{"compound": "Fe5Co2Ni", "space_group": "I4/mmm", "method": "r²SCAN", "atomic volume [Å³/atom]": 11.5}
{"compound": "Cr2CdTe4", "space_group": "No. 227", "method": "r²SCAN", "atomic volume [Å³/atom]": 28.4}
{"compound": "V4TaC5", "space_group": "No. 87", "method": "r²SCAN", "atomic volume [Å³/atom]": 9.4}
{"compound": "TlGe2PTe4", "space_group": "No. 65", "method": "r²SCAN", "atomic volume [Å³/atom]": 27.8}
{"compound": "WTaZnN3", "space_group": "No. 156", "method": "r2SCAN+rVV10", "atomic volume [Å³/atom]": 11.2}
{"compound": "SnICl", "space_group": "No. 62", "method": "rev-vdW-DF2", "atomic volume [Å³/atom]": 31.3}
{"compound": "CuIr4Ti4Li3Si4", "space_group": "No. 215", "method": "r²SCAN", "atomic volume [Å³/atom]": 13.2}
{"compound": "Sc3HgO", "space_group": "Pm-3m", "method": "r²SCAN", "atomic volume [Å³/atom]": 17.0}